According to r²SCAN, the point defect W_i in HZO (space group Cmmm, No. 65) (remark: this charge state isn't settled) has a W–O nearest-neighbour bond length for charge +4 of 2.02 Å and a W–O nearest-neighbour bond length for charge +3 of 2.06 Å.